Calculated properties

| formula | symmetry | method | nearest neighbours (P–P) [Å] | nearest neighbours (W–P) [Å] |
|---|---|---|---|---|
| WP2 | C2/m | r²SCAN | 2.19 | 2.47 |